First-principles data

Rh3RuZr2Hf2 [No. 8] by MACE-MPA-0 (machine-learned potential) → energy per atom referenced to the Amm2-ordered phase with 40% unlike pairs 15.03 meV/atom
Mg2P2O7 (magnesium diphosphate) [No. 14] by SCAN → orientationally averaged effective hole mass (harmonic average) 3.056 m0
ordered Hf0.5Zr0.5TiVRu [No. 115] by hybrid DFT (HSE06) → net magnetization 0.00 μB/atom
Fe3Al (triiron aluminide) [No. 139], in the ferromagnetic phase by LDA (VWN) → electronic density of states near the Fermi level (within about 0.2 eV) 1.099 states/eV per atom, degree of spin polarisation around E_F -16.39 %, largest single-site spin moment (m_max) 2.265 μB; vs measured: Fe3Al (Fm-3m): ordered moment = 2.14 μB (for Fe, Fe I site)